DFT results

rock salt AlN with Mg on 4.17% of the cation sites and O on 4.17% of the anion sites, stress-free, one quasi-random Al46Mg2N46O2 cell | r²SCAN+rVV10 | volume per cation site 16.53 Å³
Mg and Zr co-doped wurtzite AlN (8.33% and 8.33% of cation sites, respectively), (0001)-oriented film at +2% biaxial strain, single Al₄₀Mg₄Zr₄N₄₈ special quasirandom structure | r²SCAN+rVV10 | volume per cation site 22.34 Å³ | c/a ratio 1.520 | mean internal parameter u 0.3939 | mean in-plane stress (positive if tensile) 7.4 GPa
wurtzite AlN with Sc on 8.33% of the cation sites, (0001) film at -3% biaxial strain, one quasi-random Al44Sc4N48 cell, uniform polarization reversal through the layered hexagonal structure | r²SCAN+rVV10 | volume per cation site (at the transition state) 18.50 Å³ | c/a ratio (at the transition state) 1.510 | computed band gap (at the transition state) 3.18 eV
orthorhombic Pbcn (non-polar) Hf₀.₅Zr₀.₅O₂ doped with W at a 12.5% cation-site fraction, charge balanced by cation vacancies at a 6.25% cation-site fraction, no applied stress, one SQS realization with cell contents Zr₁₄Hf₁₂W₄O₆₄ | r²SCAN+rVV10 | volume per cation site 34.47 Å³
polar orthorhombic (Pca21) HfO2, (011) film at +3% biaxial strain, lowest unconstrained path found for polarization reversal in 32 formula units | r²SCAN+rVV10 | volume per cation site (at the transition state) 34.12 Å³ | computed band gap (at the transition state) 4.88 eV
polar orthorhombic (Pca21) Hf0.5Zr0.5O2 with La on 6.25% of the cation sites and compensating vacancies on 1.56% of the O sites, (111) film at +3% biaxial strain, one quasi-random Hf15Zr15La2O63 cell | r²SCAN+rVV10 | volume per cation site 35.27 Å³ | mean polar displacement of the anions from their fluorite sites 0.234 Å | mean in-plane stress (positive if tensile) 7.8 GPa
polar o-ZrO₂ with 6.25% of the cations replaced by Ti, (001) film biaxially strained by -1%, one Zr₃₀Ti₂O₆₄ SQS, P reversal in 32 f.u., lowest path found, path unconstrained | r²SCAN+rVV10 | volume per cation site (at the transition state) 33.10 Å³ | computed band gap (at the transition state) 3.48 eV
tetragonal P42/nmc HfO₂ with Bi substituting 6.25% of the cation sites and charge-compensating vacancies on 1.56% of the O sites, no applied stress, one SQS realization with cell contents Hf₃₀Bi₂O₆₃ | r²SCAN+rVV10 (remark: the tetragonal cell is distorted, and is tetragonal only on average) | volume per cation site 33.55 Å³